r2SCAN gives Pt2NiCu2Al5 (Cm) an enthalpy of formation of -0.6 eV per atom. rev-vdW-DF2 gives Ba1 Bi4 Cu2 (No. 65) an enthalpy of formation of -0.1 eV per atom. PBEsol gives Hf1 Si8 Ti2 Zr1 (No. 6) an enthalpy of formation of -0.7 eV per atom. BLYP gives Bi2 Ge2 Se5 (No. 8) (remark: doubtful: it includes the strain energy of another functional's geometry) an enthalpy of formation of -0.2 eV per atom. LDA gives Ge3 O8 Pb1 (No. 12) an enthalpy of formation of -1.7 eV per atom. r2SCAN gives ScHf2TiC4 (P2/m) an enthalpy of formation of -0.9 eV per atom. PBEsol predicts that Al1 Ge1 Pt1 Y1 (No. 63) has an enthalpy of formation of -1.0 eV per atom. vdW-DF-cx predicts that C₄H₉Cl₂F₃O₃PSeSb (No. 14) (remark: doubtful: it includes the strain energy of another functional's geometry) has an enthalpy of formation of -0.6 eV per atom. rSCAN gives Al2 O7 Si2 (No. 227) an enthalpy of formation of -2.9 eV per atom. When Al2 O7 Si2 (metakaolinite) is measured, the formation enthalpy is -792.7 kcal/mol (298 K). PBEsol predicts that Bi1 Sn1 Tl1 (No. 107) has an enthalpy of formation of 0.0 eV per atom. vdW-DF2 gives As1 Cu3 S3 Se1 (No. 38) (remark: doubtful: it includes the strain energy of another functional's geometry) an enthalpy of formation of -0.2 eV per atom. revTPSS gives N2 O2 Pt1 (No. 166) (remark: doubtful: it includes the strain energy of another functional's geometry) an enthalpy of formation of -0.2 eV per atom. LDA gives As1 Fe3 W2 (No. 194) (remark: doubtful: it includes the strain energy of another functional's geometry) an enthalpy of formation of -0.1 eV per atom. PET-OMat-S (machine-learned potential) gives Cu4 S6 Si1 Sn1 (No. 8) an enthalpy of formation of -0.4 eV per atom. MACE-MPA-0 (machine-learned potential) predicts that In1 Ni3 Sn2 (No. 191) has an enthalpy of formation of -0.2 eV per atom. PBEsol gives Ba2 Bi1 Cd1 P1 (No. 36) an enthalpy of formation of -0.8 eV per atom. rev-vdW-DF2 gives S1 Se7 Sn3 Ti1 (No. 6) an enthalpy of formation of -0.5 eV per atom. SG4 gives Ca2ZnSb2 (C2/m) an enthalpy of formation of -0.7 eV per atom. PBEsol predicts that C2 Hf1 V2 (No. 12) (C2/m order) has an enthalpy of formation of -0.5 eV per atom. r²SCAN+SOC gives Nb2V2Si4As3P (I4mm) an enthalpy of formation of -0.6 eV per atom. HSE06 predicts that Al1 Pd8 (No. 139) (remark: doubtful: it includes the strain energy of another functional's geometry) has an enthalpy of formation of -0.4 eV per atom. SCAN+rVV10 predicts that Fe4As3PSe4 (P-1) (P-1 order with 40% unlike pairs) (remark: doubtful: it includes the strain energy of another functional's geometry) has an enthalpy of formation of -0.3 eV per atom. PBEsol gives La5 Lu1 Sb6 (No. 12) an enthalpy of formation of -1.2 eV per atom. SevenNet-l3i5 (machine-learned potential) gives Ag2 Al1 (No. 71) an enthalpy of formation of -0.1 eV per atom. PBEsol gives Hf3 Sn2 (No. 127) an enthalpy of formation of -0.4 eV per atom. r2SCAN gives Co1 Ni3 Si4 V4 (No. 25) an enthalpy of formation of -0.2 eV per atom. PBEsol gives Ca1 Ge1 In2 O6 (No. 148) an enthalpy of formation of -2.0 eV per atom. r2SCAN gives Al5 Cu1 Se8 (No. 216) an enthalpy of formation of -0.9 eV per atom. mBEEF predicts that RbNaZnTe2 (C2/c) (remark: doubtful: it includes the strain energy of another functional's geometry) has an enthalpy of formation of -0.9 eV per atom. r2SCAN gives C2 Ge3 Hf2 Si3 (No. 160) an enthalpy of formation of 0.2 eV per atom. HSE06 predicts that copper aluminum disulfide (CuAlS₂) (No. 84) has an enthalpy of formation of -0.9 eV per atom. GAM predicts that Fe1 O3 Sb1 (No. 161) (remark: not the ground state; doubtful) has an enthalpy of formation of -1.1 eV per atom.